Computed values

At the r2SCAN ΔSCF on r2SCAN+rVV10 geometries level, a surface Mo atom (bonded to 2 O and 10 Mo, and to S of the adsorbate; 1.0 Å below the adsorbate-free surface's top heavy atom) beside intact adsorbed EtSH on Mo(110)-(2×1) with 0.5 ML of O in threefold hollow sites (θ = 0.89 nm⁻²) (remark: its lab check passed, but had no case like this; at best metastable, as a reacted form is lower) shows a core-level Mo 3d5/2 binding energy (from the Fermi level, calibrated to one measured line) of 228.34 eV, a core-level Mo 3d5/2 binding-energy shift (relative to the substrate's own line) of 0.45 eV, an initial-state part of the Mo 3d5/2 shift (relative to the substrate's own line) of 0.52 eV and a final-state (screening) part of the Mo 3d5/2 shift (relative to the substrate's own line) of -0.07 eV.